Simulation summary

formula  symmetry  case  method  remark  result
amorphous HfO₂ with 6.7 OH/nm²  -  bis(ethylcyclopentadienyl)ruthenium adsorbed, slab cell with a surface area of 1.19 nm²  transition-state theory on ωB97M-V//r2SCAN+rVV10  not checked against measurements; crowded by its periodic images; one patch of a glass that a learned potential made  Arrhenius activation energy E_a,des for desorption of the intact molecule, T = 250 °C 1.41 eV; base-10 logarithm of the rate constant for desorption of the intact molecule in s⁻¹ at 150 °C 0.8; base-10 logarithm of the rate constant for desorption of the intact molecule in s⁻¹ at 250 °C 4.0; base-10 logarithm of the rate constant for desorption of the intact molecule in s⁻¹ at 350 °C 6.2; base-10 logarithm of the rate constant for desorption of the intact molecule in s⁻¹ at 450 °C 7.7
an O vacancy near the interface of orthorhombic Hf0.5Zr0.5O2(100) on amorphous SiO2  -  1.8 Å into the orthorhombic Hf0.5Zr0.5O2 from interface 1, at a site bonded to 2 Hf + 1 Zr  HSE06 hybrid DFT  one site in one model  net spin magnetic moment in charge state 0 0.00 Bohr magnetons; d_min(Zr-Hf) across the vacancy, q = 0 3.40 Å
cubic NZr  No. 225  randomly distributed N vacancies, N-site fraction 24%, overall site fraction 12.0/100  r2SCAN on PBEsol geometries  -  Fermi-level DOS per atom 0.39 states/(eV atom)
cubic NTi  No. 225  Agᵢ migration  RPBE on r2SCAN geometries  not checked against measurements  barrier to long-range 3D migration 0.57 eV; highest saddle-point energy along the Ag diffusion path relative to bulk Ag 12.54 eV
single vanadium adatom on suspended monolayer WS₂ (1H polytype) without defects  -  -  rev-vdW-DF2 on r2SCAN+rVV10 geometries  not checked against measurements; assumes that the spin changes freely  barrier to cross the sheet from its landing position 2.79 eV
a-Si₃N₄ slab terminated by NH₂ (4.3 nm⁻²) and NH (4.3 nm⁻²)  -  reaction N-H* + Ru(tmm)(CO)3 → N-Ru(CO)3(tmm·H)* (Ru(tmm)(CO)3 = tricarbonyl(trimethylenemethane)ruthenium) at a full inhibitor layer of hexafluoroacetylacetone (enol) (bound by Hhfac + NH2* → C5HO2F6* + NH3; 1.7 per nm²), slab cell with a surface area of 1.16 nm²  optB88-vdW//r2SCAN+rVV10  not checked against measurements; from a constrained structure, not a true saddle; its edge-sharing tetrahedra may be unusually reactive; one patch of a glass that a learned potential made; the slab has a lower form  ΔE‡ relative to the separated reactants 2.06 eV; activation energy E_a referenced to the adsorbed state 2.74 eV; ΔE_TS, inhibited minus uninhibited surface, each at its best site 1.93 eV
the gas-phase ligand exchange Ni(CH2CHCH2)Cp + Al(CH3)3 → Ni(CH3)Cp + Al(CH2CHCH2)(CH3)2  -  -  collision-limit rate theory on ωB97M-V//ωB97X-D3(BJ)  not checked against measurements; no saddle was found, and the real rate may be far lower; needs a change of spin, so may be far slower  log10 of an upper bound on the reaction probability per collision (100 °C, triplet path, high-pressure limit) -11.4; log10 of an upper bound on the reaction probability per collision (200 °C, triplet path, high-pressure limit) -8.5; log10 of an upper bound on the reaction probability per collision (300 °C, triplet path, high-pressure limit) -6.6; log10 of an upper bound on the reaction probability per collision (400 °C, triplet path, high-pressure limit) -5.3
attack of aqueous HF on GeH(SiH₃)F–H (molecular model of SiGe) with Ge–H bond rupture  -  adduct-free direct alternative to the lowest reaction path identified, at 1 M etchant with 3 more explicit waters  LC-ωPBE-D3(BJ)/SMD//B3LYP-D4  this method missed its lab check; ωB97M-V's barriers for Ge and SiGe are far above those from measured etch rates  overall free-energy barrier ΔG‡ (25 °C, largest climb from the reactants or any earlier minimum) 130.8 kJ mol⁻¹
cyclo[C(CHC)CHCHCHCH] surface species on ruthenium (10-11)  -  -  r2SCAN+rVV10//rev-vdW-DF2  the same calculation in rev-vdW-DF2 missed its lab check  E_f (vs. CH₄(g), H₂(g)) 5.92 eV
rearranged fluorinated m-ZrO₂(-111) with surface F, after HF adsorption to a coverage of 4.5 nm⁻²  -  A = 1.33 nm² per surface cell  r2SCAN+rVV10  a rebuilt layer, which a real surface needn't reach  no. of broken back bonds (whole cell) 29
Ni on the Si site at the Si-terminated NiSi₂(111)/Si-terminated 3C-SiC(111) coincidence interface  -  antisite substitution for Si at a distance of 2.6 Å from the interface plane, one antisite per 1.13 nm², 9:13 surface-cell coincidence, 13.9° rotation, strain on SiC 2.9% and 2.9%  r2SCAN meta-GGA  not checked against measurements; an idealized interface, with no sites tried inside the SiC  bulk-to-segregation-site energy difference for the solute, substitutional in bulk NiSi₂ as reference (negative = exothermic segregation) 0.48 eV
hcp Ru(0001) / 4 atomic planes of hcp Re(0001) / hcp Ru(0001) junction  -  lowest layer listed first, strain within 1.3%, close-packed rows parallel  PBEsol + Landauer transport  the same calculation in r2SCAN missed its lab check on sharp joins of pure metals; an idealized interface  specific resistance 0.439 fΩ m²; electron reflection coefficient R (mean) 41.9 %; Landauer–Büttiker conductance per unit area 0.9549 ×10¹⁵ S/m²
non-crystalline InGaZnO₄  -  Zn atom (bonded to 4 O at 1.91 to 2.03 Å), defect-free quenched configuration #4  r2SCAN with semicore states  such values missed their lab check; a learned potential made the glass  C_Q (e²qQ/h) of ⁶⁷Zn 17.0 MHz
scandium-doped wurtzite GaN (33.3% of cation sites) with dopants only in alternate basal planes  -  supercell of Ga₃₂Sc₁₆N₄₈, σ_ij = 0 for all components  DFT-LDA  the same calculation in r2SCAN+rVV10 missed its lab check  ordinary component of the high-frequency dielectric tensor, E ⊥ c 6.28; electronic contribution-only relative permittivity ε_∞,33, 3 ∥ c 6.28
selenium ad-atom on a single freestanding sheet of 2H-phase WSe₂  -  -  rev-vdW-DF2  such values missed their lab check  charge-state transition level (0/−) referenced to the VBM 1.77 eV; charge-state transition level (0/−) under the CBM -0.17 eV; vacuum-referenced (0/-1) charge transition level -3.54 eV
aqueous Ge-Si scission with OH⁻ as the etching species (GeHF₂-SiH₃ cluster for SiGe)  -  associative pathway, 3 additional explicit waters, etchant concentration 1 mol/L  r2SCAN-D4/SMD//B3LYP-D4  this method missed its lab check; rough, as its top isn't a saddle; ωB97M-V's barriers for Ge and SiGe are far above those from measured etch rates  overall free-energy barrier ΔG‡ (25 °C, largest climb from the reactants or any earlier minimum) 129.4 kJ mol⁻¹; base-10 logarithm of the per-bond Eyring rate in s⁻¹ at 25 °C and an etchant concentration of 1 mol L⁻¹ -9.9
Th at the Ir/TiN coincidence phase boundary with (111) planes facing each other and N-terminated TiN  -  interfacial solute density of one atom per 1.02 nm², 16:13 surface cells in coincidence at 13.9°, TiN side strained by 0.8% and 0.8%  r2SCAN meta-GGA  this method missed its lab check; an idealized interface, with no sites tried inside the TiN  solute-induced change in the work of separation per solute atom in the Rice-Wang model, solute on the TiN side after fracture (negative = embrittling) -0.20 eV; change in work of separation per unit area, solute on the TiN fracture surface -0.03 J/m^2
bulk InP (F-43m) in which Ge substitutes for 6.25% of the P (N_Ge = 1.2×10²¹ cm⁻³)  -  periodically repeated neutral impurity, at the pure host's r2SCAN+rVV10 lattice constants, SOC not included  r2SCAN meta-GGA  not checked against measurements  Fermi level position below the valence band maximum 0.218 eV; depth of the Fermi level below the CBM 1.164 eV
gas-phase abstraction Ru(dmpd)2 + H → Ru(CH3C(CH2)CHC(CH2)CH2)(dmpd) + H2  -  dmpd: 2,4-dimethylpentadienyl  PBE0-D3(BJ)//ωB97X-D3(BJ)  the same calculation in ωB97M-V missed its lab check on transition metals' reaction enthalpies  H(products) − H(reactants) at 298 K -23.4 kJ mol⁻¹
CH₃CH₂C(O)CHCHCHCH adsorbate on Ir(111)  -  -  RPBE//rev-vdW-DF2  the same calculation in rev-vdW-DF2 missed its lab check  formation energy E_f with respect to gaseous CH₄, H₂O and H₂ 8.23 eV
gas-phase ligand exchange Ir(acac)(cod) + SiH2Cl2 → Ir(cod)Cl + SiH2ClOC(CH3)(CHC(CH3)(O))  -  acac: acetylacetonate, cod: 1,5-cyclooctadiene  ωB97M-V//ωB97X-D3(BJ)  -  Eckart tunnelling correction κ for the highest-energy TS at 100 °C 1; Eckart tunnelling correction κ for the highest-energy TS at 200 °C 1; Eckart tunnelling correction κ for the highest-energy TS at 300 °C 1; Eckart tunnelling correction κ for the highest-energy TS at 400 °C 1
3C-SiC  F-43m  interstitial As, charge +1, 2 unpaired electrons, no free-carrier scattering  HSE06 (partly with r2SCAN force constants) + T-matrix and Boltzmann transport  the same calculation in r2SCAN missed its lab check on dopants that give free carriers; the defect's scattering is probably a little low; leaves out scattering by the defect's spin or reorientation; may not be converged in the phonon mesh; rough, as a distortion around the defect is nearly unstable  lattice thermal conductivity at 300 K for a defect concentration of 1 × 10¹⁷ cm⁻³ 534 W/m-K; κ_L at 300 K with 1 × 10¹⁸ defects/cm³ 487 W/m-K; lattice thermal conductivity κ_l (300 K, 1e19 defects/cm³) 338 W/m-K; phonon thermal conductivity at 300 K and a defect density of 1 × 10²⁰ cm⁻³ 150 W/m-K
Mo(C₂H₄)(CO)₄⁺ → CO⁺ + Mo(C₂H₄)(CO)₃ (gas phase)  -  -  ωB97M-V//ωB97X-D3(BJ)  not checked against measurements; far from the other functionals  energy of dissociation at 0 K 8.31 eV
F in place of one Al atom 4.1 Å below the Al/Co-terminated CoAl(110) surface  -  F relaxes off the site  r2SCAN+rVV10 on rescaled rev-vdW-DF2 geometries  the same calculation in rev-vdW-DF2 missed its lab check on pure metals; the slab may have a lower magnetic state  substitution energy ΔE_sub (F source: HF gas minus 0.5 H₂, Al sink: solid Al) 5.73 eV
NH₃ adsorbate on OCH₃-modified α-cristobalite SiO₂(101) (OCH₃: 4.9 nm⁻²)  -  adsorbed without dissociation, 0.61/nm²  RPA@PBEsol//r2SCAN+rVV10  not checked against measurements; distant slab atoms move, so it may depend on the cell's size; at best metastable, as a reacted form is lower in r2SCAN+rVV10  E_ads (negative for stable adsorption) -0.19 eV
B1-phase Al₀.₆₇Sc₀.₃₃N with Gd occupying 8.33% of cation sites  -  fully relaxed Al₂₈Sc₁₆Gd₄N₄₈ supercell, one special quasi-random structure  DFT (PBEsol)  not checked against measurements  a lattice parameter 4.309 Å
Cr–Sr pair (neutral atoms, isolated)  -  lowest-lying state found, central collision (b = 0), energy in the centre-of-mass frame  scalar-relativistic CCSD(T)  not checked against measurements  minimum internuclear distance at a collision energy of 1 eV 2.340 Å; minimum internuclear distance at a collision energy of 3 eV 2.036 Å; minimum internuclear distance at a collision energy of 30 eV 1.323 Å; minimum internuclear distance at a collision energy of 100 eV 1.041 Å; minimum internuclear distance at a collision energy of 300 eV 0.807 Å; minimum internuclear distance at a collision energy of 1000 eV 0.575 Å
short-circuited Mo(110)/Hf₀.₅Zr₀.₅O₂(001)/Mo(110) capacitor with a polar Pca2_1 film  -  single-domain ordered alloy film of 8 cation planes, atomically sharp contacts to bcc molybdenum strained to match it, P with respect to cubic fluorite, 1/2 additional oxygen per outermost cation at the upper contact, polarized toward that contact  PBEsol with a finer k-mesh on r2SCAN+rVV10 geometries  not checked against measurements; includes any change in the interface's reconstruction  energy relative to the stoichiometric interface (O₂ reference at 0 K, uncorrected) -4.24 eV per O added
gas-phase dissociation Zn(OH)(hfac) → Zn(OH) + hfac  -  hfac: hexafluoroacetylacetonato  PBE0-D3(BJ)//ωB97X-D3(BJ)  not checked against measurements  bond dissociation energy (BDE) at 0 K 4.18 eV
amorphous In-Ga-Zn-O (In:Ga:Zn = 3:1:2)  -  O atom (of a hydroxyl; neighbours In at 2.21 Å (which has 6 O), In at 2.21 Å (5 O), In at 2.21 Å (6 O); H at 0.999 Å; 1.0 Å from the defect) at interstitial H (charge +1; as a hydroxyl; nearest metals Ga at 2.4 Å, In at 2.6 Å, In at 2.6 Å, Zn at 2.7 Å and In at 2.8 Å), 1 eV broadening applied, energy calibrant: measured ZnO peak  r2SCAN with half a core hole  not checked against measurements; a learned potential made the glass  oxygen K-edge photoabsorption cross section at peak 1 of 2 0.67 Mb; X-ray absorption cross-section σ at the 2nd of 2 O K-edge peaks 1.69 Mb
gas-phase dissociation AlMe2Et → AlMeEt + CH3  -  -  CCSD(T)//ωB97X-D3(BJ)  not checked against measurements  bond dissociation energy (BDE) at 0 K 3.52 eV
Ne–W pair (neutral atoms, isolated)  -  lowest-energy state found, with respect to the isolated atoms  scalar-relativistic ωB97M-V  not checked against measurements  interaction energy at a separation of 0.25 Å 7072.0 eV; interaction energy at a separation of 0.3 Å 4543.0 eV; interaction energy at a separation of 0.35 Å 3013.9 eV; interaction energy at a separation of 0.4 Å 2080.9 eV; interaction energy at a separation of 0.45 Å 1483.5 eV; interaction energy at a separation of 0.5 Å 1079.0 eV